| Compound | Symmetry | Case | Functional | Work function [eV] |
|---|---|---|---|---|
| Cs2ZrPAs | Immm | (100) surface, 10.3 Å film | DFT-PBE | 2.79 |
| SnSi3C4 | P3m1 | (11-20) facet, 4.8 Å slab | DFT-PBEsol | 5.04 |